Computed values

When the reaction AcOH → OAc* + H* (by O-H scission, opening one of the surface's Si-O bonds; AcOH = acetic acid) on methylated amorphous SiO2 (a model of SiOCH), with 2.8 Si-CH3 and 1.4 OH per nm² (1.45 nm² cell) is calculated with ωB97M-V//r²SCAN+rVV10 (remark: not checked against measurements; one patch of a glass that a learned potential made; the slab may have a lower form), the ΔE<sub>rxn</sub> (separated reactants → adsorbed products) is -0.12 eV. We ran RPBE//rev-vdW-DF2 on the dissociation of adsorbed CH<sub>3</sub>F into adsorbed CH<sub>3</sub> and F on the Al/Co-terminated CoAl(110) surface and found that its forward barrier E<sub>a</sub>,fwd, referenced to the adsorbed reactant is 0.84 eV and its transition-state energy referenced to the vapor-phase reactant is 0.94 eV.